Computed values

Within HSE06+D3(BJ), a neutral Cl antisite on the S site (Cl_S) in rhombohedral ZrSHCl [R3m] (28-atom cell) is found to have a calculated largest gap near EF of 3.109 eV and a calculated occupied-unoccupied gap of 0.000 eV.
Within HSE06, a neutral As monovacancy (V_As) in a sheet of AsSe2 (30-atom cell) (remark: doubtful: the k-mesh, or the interpolation on it, may be too coarse) is found to have a calculated largest gap near EF of 1.247 eV, a total spin magnetic moment of the cell of 1 μB and a maximum local spin moment of 0.196 μB.
An Y substitutional on Ca (Y_Ca) in tetragonal CaSrGe [P4/nmm] (1 in 8) was studied in PBEsol (remark: doubtful: the moment doesn't fit the electron count, so bands are partly filled on this k-mesh), where its calculated largest gap near EF equals 0.215 eV and its calculated occupied-unoccupied gap equals 0.000 eV.
A neutral O interstitial defect (O_i) in monoclinic germanium carbide (GeC) [P2/m] (32-atom cell) was studied in HSE06+D3(BJ), where its calculated largest gap near EF equals 0.636 eV and its calculated occupied-unoccupied gap equals 0.636 eV.
Within HSE06, a S substitutional on Br (S_Br) in tetragonal Zn2PBr [P-4m2] (1 in 8) is found to have a calculated largest gap near EF of 2.255 eV and a calculated occupied-unoccupied gap of 0.000 eV.
A Hf substitutional on Lu (Hf_Lu) in hexagonal LuFrS2 [P63/mmc] (1 in 8) was studied in DSH (remark: doubtful: the k-mesh, or the interpolation on it, may be too coarse), where its calculated largest gap near EF equals 2.809 eV, its total spin magnetic moment of the cell equals 0.500 μB and its maximum local spin moment equals 0.074 μB.
Within HSEsol, orthorhombic Al2GaInP4 [Amm2] is found to have a calculated largest gap near EF of 2.045 eV and a calculated occupied-unoccupied gap of 2.045 eV.
Within r2SCAN, a neutral O monovacancy (V_O) (site 4 of 4) in rhombohedral Zn2Cd3MgO6 [R3] (24-atom cell) is found to have a calculated largest gap near EF of 1.034 eV and a calculated occupied-unoccupied gap of 1.034 eV.
Within PBEsol, a neutral Cu vacancy in CuGaW2O8 [C2/c] (48-atom cell) is found to have a calculated largest gap near EF of 1.135 eV and a calculated occupied-unoccupied gap of 0.000 eV.
Within HISS, monoclinic Al3GaIn4N8 [Cm] is found to have a calculated largest gap near EF of 2.677 eV and a calculated occupied-unoccupied gap of 2.677 eV.
Within r2SCANh, magnesium metasilicate ilmenite is found to have a calculated largest gap near EF of 8.034 eV and a calculated occupied-unoccupied gap of 8.034 eV. Experimentally, MgSiO3 (enstatite, Pbca) has a band gap of 8.8 eV (300 K, normal-incidence specular reflectance).
monoclinic ZnCdMgO3 [C2/m] was studied in LDA, where its calculated largest gap near EF equals 0.710 eV and its calculated occupied-unoccupied gap equals 0.710 eV.